a free-standing (0001) film of 6 cation layers cut from hexagonal (P-3m1) La2O3 (clean slab, indexed to a 3.9 × 3.9 × 6.1 Å bulk cell) was studied in r2SCAN+rVV10 (remark: not checked against measurements), where its mean bond length in cation layer 1 (counted from the surface, mean of both faces) equals 2.438 Å, its mean bond length in cation layer 2 (counted from the surface, mean of both faces) equals 2.451 Å and its mean bond length in cation layer 3 (counted from the surface, mean of both faces) equals 2.450 Å. Within B3LYP-D4/C-PCM, the aqueous oxidation of the Si-Sb bond of SiH2(OH)-SbH2 (a cluster model of antimony-doped silicon) by HO2⁻ (multistep oxidation in 1 M etchant with 3 extra explicit solvent waters) (remark: this method missed its lab check) is found to have a Gibbs energy rise at 25 °C (between the two points that set ωB97M-V's barrier) of 43.4 kJ/mol. the bcc Mo(110)/Cl (3.6 atoms/nm²)/bcc Mo(110) interface (bottom-up layer sequence, 0° between close-packed rows) was studied in LAK + Landauer transport (remark: the same calculation in r2SCAN missed its lab check on sharp joins of pure metals; an idealized interface), where its specific resistance equals 0.696 fΩ m², its mean electron reflection probability equals 43.7 % and its Landauer conductance per area equals 0.6285 ×10¹⁵ S/m². The reaction Ru(tmm)(CO)3 → Ru(tmm)(CO)2* + CO (Ru(tmm)(CO)3 = tricarbonyl(trimethylenemethane)ruthenium) at a full inhibitor layer of acetic acid (bound by AcOH + OH* → C2H3O2* + H2O; 6.7 per nm²) on a-HfO$_2$ slab with 6.7 surface OH per nm² (in-plane cell area 1.19 nm², pressure of the gas 10 Pa) was studied in transition-state theory on rev-vdW-DF2//r2SCAN+rVV10 (remark: not checked against measurements; a structure isn't fully relaxed; a surface atom is drawn up, over an unknown barrier; from a constrained structure, not a true saddle; one patch of a glass that a learned potential made; other bonds change too; with estimated vibrations), where its log10 of the rate constant of the reaction from the adsorbed state in s⁻¹ (250 °C) equals -29.7. MoO2Cl2 adsorbed on a full inhibitor layer of acetic acid (bound by AcOH + OH* → C2H3O2* + H2O; 3.9 per nm²), less one molecule per cell, on amorphous Ta2O5 with 4.7 OH per nm² (1.27 nm² cell, gas at 10 Pa) was studied in transition-state theory on rev-vdW-DF2//r2SCAN+rVV10 (remark: not checked against measurements; one patch of a glass that a learned potential made; the slab has a lower form; with estimated vibrations), where its log10 of the equilibrium fractional coverage by the intact molecule, ignoring reactions (400 °C) equals -3.9. Within optB88-vdW//r2SCAN+rVV10, chlorotrimethylsilane adsorbed on clean (111) surface of copper (0.88 nm² of surface per supercell) (remark: not checked against measurements) is found to have a molecular adsorption energy (negative if bound) of -0.54 eV. Within LC-ωPBE-D3(BJ)/SMD//B3LYP-D4, the silicon nitride wet-etch step in which aqueous H$_3$O⁺ breaks the Si-N bond of the model cluster Si(OH)$_3$-NHSiH$_3$ by acid hydrolysis (3 additional explicit water molecules, 1 M etchant, associative mechanism) (remark: this method missed its lab check; the change with temperature is unreliable; ωB97M-V's Si-N barriers are far below those from measured etch rates) is found to have a log10 of the Eyring rate per bond in s⁻¹ (80 °C, 1 mol/L of etchant) of 4.1 and a log10 of the Eyring rate per bond in s⁻¹ (160 °C, 1 mol/L of etchant) of 3.7. cyclo[C(CCH$_3$)CCHCHCH]* → cyclo[C(CCH$_2$)CCHCHCH]* + H* on the Si-terminated (111) surface of NiSi$_2$ was studied in optB88-vdW//rev-vdW-DF2 (remark: the same calculation in rev-vdW-DF2 missed its lab check), where its activation barrier from the adsorbed reactant equals 1.21 eV. Within r²SCAN, an O atom (bonded to 2 In and 2 Zn; 2.62 Å from the defect) at interstitial H (charge -1; as H on metal; nearest metals In at 1.8 Å, Zn at 1.9 Å, In at 2.3 Å, Ga at 2.5 Å and Zn at 3.4 Å) in amorphous In-Ga-Zn oxide (In:Ga:Zn = 5:1:3) (remark: such values missed their lab check; a learned potential made the glass; usually not the lowest form at this charge) is found to have a quadrupole coupling C_Q of ¹⁷O of 2.50 MHz and a field-gradient asymmetry η of 0.31. Within optB88-vdW//rev-vdW-DF2, Ru(C6H6)(chd) adsorbed on Ru(0001) precovered with 1.3 chd per nm² (1.59 nm² cell, chd: 1,3-cyclohexadiene) (remark: the same calculation in rev-vdW-DF2 missed its lab check on clean surfaces; the search may have missed a lower arrangement of the layer) is found to have an adsorption energy (negative if bound) of -1.24 eV and a change in adsorption energy from the clean surface (positive if weaker) of 0.41 eV. bcc sodium (r²SCAN geometry) was studied in LAK + Boltzmann transport with a constant mean free path (remark: the same calculation in r2SCAN missed its lab check), where its ordinary weak-field Hall coefficient at 295 K (negative if electron-like) equals -2.35 ×10⁻¹⁰ m³/C. Within r2SCAN+rVV10, Sc,Nb-codoped polar orthorhombic ZrO$_2$ (Pca2₁) with 12.5% Sc and 12.5% Nb on the cation sites (unstressed, disorder represented by a single Zr$_{24}$Sc$_4$Nb$_4$O$_{64}$ quasirandom cell) is found to have an effective coordination number of O of 3.3 and a mean bond length of O of 2.125 Å.